- ZnCdO2 [P3m1, no. 156], +1.5% uniaxial strain along [0001]: PET-OMat-S (machine-learned potential) energy relative to the unstrained cell 1.107 meV/atom, uniaxial stress, positive in tension 1.680 GPa
- 1T-HfSe2 [P-3m1, no. 164], +1.5% biaxial strain in the (0001) plane: LDA energy relative to the unstrained cell 4.901 meV/atom, mean in-plane stress, positive in tension 2.166 GPa
- Mo3WS7Se [P3m1, no. 156], -4.5% uniaxial strain along [1-100], other dimensions held: PBE+D3(BJ) energy relative to the unstrained cell 29.00 meV/atom, uniaxial stress, positive in tension -12.07 GPa
- NiCoGeSi [P2_1, no. 4], -1.5% biaxial strain in the (100) plane: MS2 (remark: doubtful: it includes the strain energy of another functional's geometry) energy relative to the unstrained cell -5.958 meV/atom
- ferroelectric orthorhombic HfO2, -1% biaxial strain in the (001) plane: PBE (remark: doubtful) energy relative to the unstrained cell 3.467 meV/atom
- IrAsI, nanosheet, -1.5% biaxial strain in its plane: PET-OMat-S (machine-learned potential) energy relative to the unstrained cell 4.070 meV/atom, mean in-plane stress, positive in tension -1.014 N/m
- quartz (SiO2) [P3_221, no. 154], -1.2% biaxial strain in the (0001) plane: PET-MAD-S 1.6 (machine-learned potential) energy relative to the unstrained cell 1.053 meV/atom, mean in-plane stress, positive in tension -1.118 GPa
- Ni2Co3Si10 [Immm, no. 71], -3% biaxial strain in the (001) plane: PBEsol (remark: doubtful) energy relative to the unstrained cell 27.30 meV/atom
- Zn2MgS2Se [P3m1, no. 156], +3% biaxial strain in the (0001) plane, other dimensions held: vdW-DF-C09 energy relative to the unstrained cell 17.39 meV/atom, mean in-plane stress, positive in tension 3.867 GPa
- GaInSc2Cd2O8 [C2/m, no. 12], -2% biaxial strain in the (010) plane: PET-OMat-S (machine-learned potential) energy relative to the unstrained cell 7.971 meV/atom, mean in-plane stress, positive in tension -4.742 GPa
- TiHfO4 [I-4m2, no. 119], +2% uniaxial strain along [001]: RPBE energy relative to the unstrained cell 1.901 meV/atom, uniaxial stress, positive in tension 2.387 GPa
- SnHfO4 [P-421m], +3% uniaxial strain along [110], other dimensions held: SevenNet-0 (machine-learned potential) energy relative to the unstrained cell 12.07 meV/atom, uniaxial stress, positive in tension 9.762 GPa
- alpha-Zn3P2 [P4_2/nmc, no. 137], +1% biaxial strain in the (100) plane: PET-OMAD-S+D3(BJ) (machine-learned potential) energy relative to the unstrained cell 1.601 meV/atom, mean in-plane stress, positive in tension 1.483 GPa
- InGaAsSb [R3m], +2.4% biaxial strain in the (0001) plane: MACE-MPA-0 (machine-learned potential) energy relative to the unstrained cell 9.860 meV/atom, mean in-plane stress, positive in tension 2.167 GPa
- Ti2LaNaO6 [P4/mmm, no. 123], +1.6% uniaxial strain along [110], other dimensions held: PBEsol energy relative to the unstrained cell 2.627 meV/atom, uniaxial stress, positive in tension 4.932 GPa
- ZrO2 [P4_2/nmc, no. 137], +2% biaxial strain in the (001) plane, other dimensions held: MACE-MPA-0 (machine-learned potential) energy relative to the unstrained cell 14.96 meV/atom, mean in-plane stress, positive in tension 9.823 GPa
- ZnTe [F-43m], +1.6% biaxial strain in the (001) plane, other dimensions held: rSCAN energy relative to the unstrained cell 4.048 meV/atom, mean in-plane stress, positive in tension 1.674 GPa
- villiaumite (NaF), +1% biaxial strain in the (001) plane: MACE-MPA-0 (machine-learned potential) energy relative to the unstrained cell 0.694 meV/atom, mean in-plane stress, positive in tension 0.819 GPa
- Sr2HfTiO6 [I4/m], -0.5% biaxial strain in the (001) plane: PBEsol energy relative to the unstrained cell 0.736 meV/atom, mean in-plane stress, positive in tension -1.613 GPa
- MgCaTe2 [P3m1, no. 156], +3.6% biaxial strain in the (0001) plane: PBEsol energy relative to the unstrained cell 7.372 meV/atom, mean in-plane stress, positive in tension 0.667 GPa
- TaNbW2S8 [P1], -2% biaxial strain in the (100) plane: r2SCAN+D3(BJ) energy relative to the unstrained cell 14.34 meV/atom, mean in-plane stress, positive in tension -6.170 GPa
- Sr3Ti2SnO9 [P4/mmm], -0.8% uniaxial strain along [001]: rigid-ion Morse (force field) energy relative to the unstrained cell 0.523 meV/atom, uniaxial stress, positive in tension -1.692 GPa
- InScO3 [R32, no. 155], +2% biaxial strain in the (0001) plane, other dimensions held: PBE energy relative to the unstrained cell 11.87 meV/atom, mean in-plane stress, positive in tension 7.535 GPa
- InAlN2 [P3m1], -0.5% biaxial strain in the (0001) plane: revPBE energy relative to the unstrained cell 0.610 meV/atom, mean in-plane stress, positive in tension -1.443 GPa